Simulation summary

r²SCAN predicts that NbCaF6 in R-3m, #166 has a crystallographic density D_x of 2.72 g cm⁻³, an E_hull (compound itself excluded from the hull) of 28 meV/atom and a cohesive energy (E_coh) of 5.35 eV/atom. r²SCAN predicts that CaSmAlTiO6 in Pc has a crystallographic density D_x of 5.55 g cm⁻³ and an E_hull (compound itself excluded from the hull) of 6 meV/atom. HSE predicts that TcZn3Mg12Te16 in I-43m, #217 has a theoretical energy gap of 2.41 eV. r²SCAN+rVV10 predicts that Li8Cd4InSn2SbTe16 in Pm (no spin) has a formation energy per atom of -0.58 eV/atom. r²SCAN+rVV10 predicts that H2SiCO in P4/m, #83 has a formation energy per atom of -1.07 eV/atom. SCAN gives MgRhVO4 in Imma a formation energy per atom of -2.21 eV/atom. r²SCAN+U predicts that CoNiO2 in R-3m, #166 has a shear modulus of 86 GPa and a tensile modulus of 225 GPa. r²SCANh gives ZnCd7Cu16Si8Te8S24 in Cm, #8 (spin polarization neglected) a theoretical energy gap of 1.68 eV.